[ωB97M-V//PBE0-D3(BJ)] gas-phase reaction Ti(iBu)(OMe)3 → Ti(OMe)3 + iBu: ΔG_rxn at 700 K and 1 bar = 67 kJ/mol